near-interface V_C at the polar faces of 4H-SiC under nitrided SiO2, 6.4 Å into the 4H-SiC from interface 1, the Si face, (0001), of 4H-SiC against nitrided SiO2, at a site bonded to 4 Si
functional: TASK
remark: one site in one model; the same calculation in HSE06 missed its lab check
spacing of the (q/q−1) and (q+1/q) charge transition levels, U_eff = ε(q/q−1) − ε(q+1/q), at q = +1: 0.04 eV
spacing of the (q/q−1) and (q+1/q) charge transition levels, U_eff = ε(q/q−1) − ε(q+1/q), at q = 0: 1.30 eV
spacing of the (q/q−1) and (q+1/q) charge transition levels, U_eff = ε(q/q−1) − ε(q+1/q), at q = -1: -0.12 eV